Simulation summary

Crystal  Symmetry  System  Method  Kink relaxation energy (unrelaxed minus relaxed) [meV]  Broken-bond count per kink (kinked minus straight step, neighbour cut-off 2.94 Å)
Co  Fm-3m  kink in the A step (close-packed, with a square microfacet) on the (111) surface, unreconstructed, from the vicinal (659) surface with kinks 8.6 Å apart and terraces 8.1 Å wide  DFT (PBEsol)  29  1